FeBi$_{2}$ScO$_{6}$ (R3), neutral missing Bi atom (site 2 of 2), 30-site supercell by WC (remark: not the ground state; doubtful: the cell may not be fully relaxed) => net spin moment of the cell 10 μB, largest spin moment on one atom 3.942 μB
α-V$_{2}$O$_{5}$, (010)-oriented surface, film thickness 17.5 Å by LDA => surface energy 0.90 J/m2
Zn$_{4}$Mg$_{2}$SSe$_{5}$ (P3m1) by r²SCAN+rVV10 => volume 23.0 Å³/atom
LiPd2Cu (Fm-3m), (110) surface, 10.6 Å film by GGA-PBE (remark: doubtful) => density of states within about 0.2 eV of the Fermi level 0.534 states/eV per atom
ordered Ca$_{0.25}$Sr$_{0.75}$ (Pm$\bar{3}$m) by PW91 => density of states within about 0.2 eV of the Fermi level 1.065 states/eV per atom, mean Fermi velocity 2.666 10⁵ m/s
Hg2ZnTe3 (Imm2), (010) surface, 6.7 Å film by HSE => calculated band gap 1.74 eV
WGeSi, (001) surface slab, approximately 12 Å in thickness, {110}-oriented in the parent tetragonal frame, platinum in place of the outermost germanium by GGA-PBEsol => density of states within about 0.2 eV of the Fermi level 0.581 states/eV per atom
GeP, Si dopant on a P site (site 1 of 3) in a sheet, 1-in-18 replacement by PBE+D3 (remark: doubtful: it includes the strain energy of another functional's geometry) => substitution energy 1.53 eV
chalcopyrite Ga$_{0.5}$Al$_{0.5}$P, neutral Ga-on-Al antisite, 32-atom host supercell, chemical potentials taken from the elemental phases by LDA (remark: doubtful: it includes the strain energy of another functional's geometry) => defect formation energy 0.44 eV
Al$_{3}$S$_{4}$ (Fd$\bar{3}$m) by revPBE+D3(BJ) (remark: doubtful) => density of states within about 0.4 eV of the Fermi level 0.229 states/eV per atom
Ga$_{4}$PAsSb$_{2}$ (Cm), (010)-oriented surface, film thickness 6.2 Å by RPBE => ionization energy 4.67 eV
fcc Li, (110)-oriented surface, film thickness 7.6 Å by GGA-PBE (remark: doubtful: it includes the strain energy of another functional's geometry) => surface energy 0.52 J/m2